Relaxed structures from a DFT study of one Sc atom on free-standing monolayer 1H-WS2 with a vacancy of one W and all its six S neighbours

They can include metastable forms and reference structures, such as a clean host or a free molecule. Learned potentials proposed many of the starting structures, and made any amorphous part.

A slab (S48ScW26, net moment 1 μB), relaxed in r2SCAN+rVV10:
75
Lattice="14.2655 8.2362 0 -14.2655 8.2362 0 0 0 17" pbc="T T F"
S -1.552 4.494 6.935
S 1.549 4.499 6.931
S -9.596 7.329 6.931
S 9.601 7.333 6.938
S -3.115 12.885 6.938
S 3.115 12.882 6.935
S -2.967 1.714 6.952
S 2.958 1.709 6.951
S -4.72 4.523 6.966
S 4.72 4.523 6.965
S -7.918 4.571 6.953
S 7.919 4.573 6.954
S -6.347 7.31 6.958
S -3.158 7.321 6.959
S -0.001 7.331 6.953
S 3.157 7.322 6.958
S 6.348 7.311 6.959
S -7.989 10.063 6.965
S -4.761 10.08 6.959
S -1.559 10.124 6.966
S 1.557 10.124 6.966
S 4.76 10.079 6.959
S 7.988 10.062 6.967
S 0 13.047 6.952
W -4.645 2.682 8.51
W -1.391 2.682 8.477
W 1.385 2.684 8.47
W 4.638 2.678 8.504
W -9.539 5.506 8.497
W -6.324 5.47 8.514
W -3.143 5.461 8.507
W -0.001 5.459 8.497
W 3.141 5.46 8.504
W 6.323 5.47 8.514
W 9.539 5.508 8.5
W -11.248 8.095 8.471
W 11.25 8.103 8.479
W -7.967 8.228 8.504
W -4.756 8.237 8.516
W 4.755 8.236 8.516
W 7.966 8.228 8.508
W -1.576 8.262 8.515
W 1.575 8.262 8.514
W -6.368 10.978 8.514
W -3.157 11.023 8.508
W 3.157 11.021 8.507
W 6.366 10.978 8.515
W 0 11.109 8.51
W -1.623 13.93 8.479
W 1.626 13.928 8.477
Sc 0.004 0.004 9.269
S -1.542 4.473 10.049
S 1.541 4.471 10.045
S -9.623 7.337 10.045
S 9.623 7.336 10.05
S -3.101 12.904 10.05
S 3.102 12.902 10.049
S -2.882 1.665 10.066
S 2.859 1.652 10.068
S -4.71 4.523 10.063
S 4.706 4.519 10.059
S -7.932 4.58 10.065
S 7.93 4.579 10.065
S -6.359 7.315 10.068
S -3.157 7.311 10.069
S -0.001 7.314 10.064
S 3.155 7.309 10.067
S 6.356 7.313 10.069
S -8 10.054 10.059
S -4.754 10.086 10.069
S -1.562 10.134 10.063
S 1.561 10.133 10.063
S 4.752 10.084 10.069
S 7.994 10.053 10.063
S 0 13.144 10.066
